First-principles data

Formula; Space group; Case; Theory; Result
LaScGeI2; -; 2D sheet, on the lattice of LaYGeI2; DFT-PBEsol; "average distance from each atom to its closest neighbor 2.990 Å; distance between the outermost atomic planes 6.901 Å; avg. NN distance at the Sc site (6 neighbors) 2.933 Å"
SnSi4C5; I-4m2; +0.75% biaxial strain in the (001) plane; GFN1-xTB (tight binding); V/N 12 A^3/atom